At the DFT (r2SCAN) level, Pt6CuSb (space group Fm-3m) shows a heat of formation of -0.16 eV atom⁻¹.

According to DFT (r2SCAN), Al2NP (space group Pmc21) (-3% biaxial strain in the (010) plane) has a cell parameter a of 3.363 angstrom, a b-axis length of 6.181 angstrom, a cell length c of 5.449 angstrom, a mass density of 2.901 g/cm3, a mean NN distance of 2.000 angstrom and a shortest center-to-vertex distance in the Al coordination polyhedron of 1.889 angstrom.

According to PET-OMAD-S (machine-learned potential), CaAuAs (space group P-6m2) has a polycrystalline shear modulus in the Voigt-Reuss-Hill approximation of 28.43 GPa, an aggregate Young's modulus Y (VRH) of 74.57 GPa, a ΔE (vs. P63mc phase) of 43.44 meV per atom, a Poisson's ratio (Voigt–Reuss–Hill average) of 0.312, a longitudinal wave velocity of the polycrystalline aggregate of 3.650 km s⁻¹ and a v_t (polycrystal) of 1.909 km s⁻¹.

At the DFT (r2SCAN) level, TaRh (space group P4/nmm) shows a mass density of 14.66 g/cm3, a mean NN distance of 2.620 angstrom, a cell parameter a of 3.266 angstrom, a cell length c of 6.029 angstrom and a Rh-site bond length averaged over the 14 nearest neighbours of 2.936 angstrom.

At the hybrid DFT (HSE06) level, AuB (space group P4/nmm) (in the IrB lattice) shows a calculated band-gap energy of 0.00 eV.

Experimentally, TiO2 (I41/amd) has a static permittivity of 31 (anatase). According to DFT (r2SCAN), anatase TiO2 has a static k value of 46.8.

According to DFT (PBEsol), CuCdAs (space group P63mc) has an atomic volume of 20.3 A^3/atom.

At the DFT (PBEsol) level, ScAgS2 (space group P-421m) shows an atomic volume of 18.5 A^3/atom.